Within transition-state theory on rev-vdW-DF2//r2SCAN+rVV10, the reaction SiH2Cl2 → SiH2Cl* + Cl* (dissociative adsorption) on bare α-Al2O3(0001) (in-plane supercell area of 1.37 nm²) (remark: r2SCAN+rVV10 missed its lab check on barriers) is found to have a base-10 logarithm of the forward reaction rate constant (s⁻¹) from the adsorbed complex at 100 °C of 10.0, a base-10 logarithm of the forward reaction rate constant (s⁻¹) from the adsorbed complex at 200 °C of 10.4, a base-10 logarithm of the forward reaction rate constant (s⁻¹) from the adsorbed complex at 300 °C of 10.7 and a base-10 logarithm of the forward reaction rate constant (s⁻¹) from the adsorbed complex at 400 °C of 11.0. An O atom (bonded to 3 In and 1 Zn; 2.70 Å from the defect) at an O vacancy holding one H (charge -1; as H on metal; the missing O was bonded to 4 In; nearest metals In at 1.7 Å, In at 1.8 Å, In at 2.2 Å, In at 2.4 Å and Zn at 3.2 Å) in amorphous 5:1:3 indium-gallium-zinc oxide was studied in LAK on r2SCAN geometries (remark: such values missed their lab check; a learned potential made the glass; it may ionize in a larger cell; metals trap two of the electrons, and in HSE06 such forms are almost never as stable as charge +1; the sign means little, as η is near 1), where its electric quadrupole coupling constant C_Q of the O-17 nucleus equals -3.33 MHz. A Se substitutional adjacent to an Au substitutional in elemental silicon-I (charge +2, spin 1/2, about Cs symmetry, nucleus: Si with 4 Si at 2.35 to 2.36 Å, 3.76 Å from the atom with the most spin, mean of 2 alike) was studied in PBEsol on HSE06 geometries (remark: the isotropic part lacks core polarization), where its ²⁹Si Fermi contact term equals -15.6 MHz and its ²⁹Si dipolar hyperfine coupling T (A∥ = a_iso + 2T) equals -4.20 MHz. Si3Ge (P-4m2) with In on 3.12% of the Ge sites (3.8×10²⁰ cm⁻³) (ordered alloy, periodic array of neutral dopants, at the undoped r2SCAN lattice, no spin-orbit coupling) was studied in r²SCAN (remark: the same calculation in HSE06 missed its lab check), where its conductivity effective mass of the undoped host with the same number of holes in the rigid-band model equals 0.324 m0 and its unscreened plasma frequency ħω_p (rigid-band model of the undoped host, same hole density) equals 1.27 eV. Within HSE06-D3(BJ)//r2SCAN+rVV10, the reaction AlI2* + F* + HI(g) → AlI3* + HF(g) at a top Al atom (originally bonded to 5 F) on (11-20)-oriented α-AlF3 (surface area of 1.39 nm² per cell) (remark: not checked against measurements; a state may be metastable) is found to have a reaction energy of the ligand's uptake of 1.00 eV. Within HSE, a vacancy on the O sublattice adjacent to an Al-for-Zr substitution in m-zirconium oxide (charge +2, spin 1/2, on the O site with 3 Zr at a mean 2.09 Å, about C1 symmetry, nucleus: Al with 5 O at 1.85 to 1.91 Å, part of the defect, 1.86 Å from the atom with the most spin) is found to have an aluminum-27 nuclear quadrupole coupling eQV_zz/h of 5.27 MHz, an EFG asymmetry parameter η of 0.44, a local spin population from Voronoi analysis of -0.009 electrons, a local s-channel spin population (PAW-sphere projection) of -0.003 electrons, an atomic p spin population ρp (PAW sphere) of -0.006 electrons and a d-orbital spin population in the atom's PAW sphere of -0.001 electrons. Within HSE06 at r2SCAN's lattice, a Si-for-In substitution adjacent to an O-for-P substitution in ZB indium monophosphide (charge +2, Cs symmetry, local vibrational mode: the 2nd highest of 7 found about its light atoms, an asymmetric P-Si-P stretch) (remark: the defect has a further local mode, which wasn't calculated) is found to have a harmonic mode frequency ω (64-site supercell, Brillouin zone sampled at one point) of 434 1/cm. Within r²SCAN, an O atom (bonded to 3 In and 1 Zn at 2.06 to 2.27 Å) in amorphous In-Ga-Zn oxide (In:Ga:Zn = 3:2:1) (defect-free, quenched sample 5) (remark: such values missed their lab check; a learned potential made the glass) is found to have an electric quadrupole coupling constant C_Q of the O-17 nucleus of 3.09 MHz and an EFG asymmetry parameter η of 0.41. Within harmonic transition-state theory on rev-vdW-DF2, the reaction Rh(C2H4)2(Cp)* + H* → Rh(C2H4)2* + CpH* on Rh(111) precovered with 12.7 H per nm² (in-plane cell area 1.57 nm²) (remark: this method missed its lab check on clean surfaces' barriers; the barrier may be too high, as the path starts above the reactants' lowest state; only an estimate, as no saddle converged; may be too fast, as any rise to the separated fragments isn't counted) is found to have a log10(kf/s⁻¹) at 200 °C, per site at unit coverages of -9.0, a log10(kf/s⁻¹) at 300 °C, per site at unit coverages of -5.1 and a log10(kf/s⁻¹) at 400 °C, per site at unit coverages of -2.4. Within r2SCAN+rVV10 on rev-vdW-DF2 geometries, an ordered monolayer of the silanetriol C11H27NO3Si (O-H* + R-Si(OH)3 → O-Si(OH)2R* + H2O, R = 11-aminoundecyl) on hydroxylated (0001) surface of α-quartz SiO2 (geminal silanols, 9.7 OH/nm²) (4.87 molecules/nm², 1 per cell) (remark: not checked against measurements; the silanes aren't cross-linked; includes a rearrangement of the surface) is found to have a monolayer formation energy per molecule from the uncoated substrate and the vapor (negative values favorable) of -1.51 eV. Within HSE06+D3(BJ)//r2SCAN+rVV10, In_1 on clean MgO(100) (remark: the same calculation in r2SCAN+rVV10 missed its lab check on metal adatoms) is found to have an Ead, free-atom reference (negative for exothermic adsorption) of -0.923 eV. a regular Si atom (as a self-trapping site) near the interface of amorphous HfO2 on amorphous SiO2 (2.2 Å into the amorphous SiO2 from interface 1, at a site bonded to 4 O) was studied in TASK (remark: one site in one model; one charge is only metastable; the same calculation in HSE06 missed its lab check), where its (0/-1) charge transition level above the VBM of amorphous HfO2 equals 5.41 eV. Within rev-vdW-DF2, a heterobilayer of ZrSSe over ZrSe2, stacked AbC AcB, with atomic planes S, Zr, Se from the bottom up in the upper layer (stacking notation starts at the bottom, capitals mark anions, common in-plane lattice imposed on the layers) (remark: not checked against measurements; sensitive to the choice of valence shells) is found to have a vertical distance between the nearest atomic planes of adjacent layers of 3.027 Å. AlSb (F-43m) with Be on 6.25% of the Al sites (1.1×10²¹ cm⁻³) (periodic array of neutral dopants, at the undoped r2SCAN+rVV10 lattice, site symmetry -43m) was studied in r²SCAN (remark: not checked against measurements), where its average distance from Be to its nearest neighbors equals 2.494 Å, its distance of Be from the ideal lattice position equals 0.00 Å and its ⟨dNN⟩ of the replaced atom in the pure host equals 2.667 Å. the reaction AlH2(EtCp)* → AlH(EtCp)* + H* on Al/Ru-terminated RuAl(110) was studied in RPBE//rev-vdW-DF2 (remark: the top lies below the separated reactants or products), where its transition-state energy relative to the gas-phase reactant equals -2.39 eV. Within HSE, a Si vacancy near the interface of HfO2 on Si(001) (4.6 Å into the Si from interface 2, the lower (001) face of Si against HfO2, at a site bonded to 4 Si) (remark: one site in one model; the defect moves or rebonds away from this site) is found to have a net spin polarization N↑ − N↓ in charge state -2 of 0.00 Bohr magnetons and a shortest Si–Si internuclear distance across the vacancy with defect charge q = -2 of 2.42 Å.